TM gives a (110) thin film of Sc4Ru3Si (about 9 Å thick (on the ordered crystal's own axes)) a mean density of states in a window of roughly ±0.2 eV centred on EF of 0.788 states/eV per atom. DFT (PBEsol) gives tetragonal V7Ge in I4/mmm a mean density of states in a window of roughly ±0.2 eV centred on EF of 1.380 states/eV per atom, a Voigt–Reuss–Hill shear modulus of 54.27 GPa, a Young's modulus (Voigt–Reuss–Hill average) of 149.0 GPa, a second-order elastic constant C11 of 273.3 GPa, a second-order elastic constant C12 of 152.2 GPa and a second-order elastic constant C13 of 158.8 GPa. DFT-LDA predicts that tetragonal MnCoNi2(100) surface in I4/mmm (5.2 Å film) has a mean density of states in a window of roughly ±0.2 eV centred on EF of 1.513 states/eV per atom, a near-EF spin polarization of -15.40 % and a highest spin moment of any atom of 3.611 μ_B. DFT (PBEsol) gives tetragonal Zr2TiNbN4(110) surface in P4mm (4.4 Å film) a mean density of states in a window of roughly ±0.2 eV centred on EF of 0.582 states/eV per atom.